Computed values

| Crystal | Space group | Case | Functional | Remark | Result |
|---|---|---|---|---|---|
| ZrVTe4 | - | As_Te defect (next to 1 V and 2 Zr) in a sheet, 1 in every 24 substituted | GGA-PBEsol | doubtful | density of states within about 0.4 eV of the Fermi level 0.638 states/eV per atom; spin polarisation near the Fermi level 26.89 %; net spin moment of the cell 6.247 μB; largest spin moment on one atom 1.428 μB |
| Pt2CuIn | I4/mmm | (100) surface, 6.0 Å film | GGA-PBEsol | - | surface energy 1.71 J/m² |
| ordered Rb0.5Cs0.5Au2As0.75P0.25 | C222 | - | r²SCAN | - | mean distance from As to its 4 nearest neighbours 2.438 Å |
| AuSnSb | P2_13 | (001) face, film thickness 6.6 Å | GGA-PBEsol | doubtful: the cells may differ in a second way, such as a distortion that only some of them made, so their differences needn't come from the stated change | work function 4.29 eV |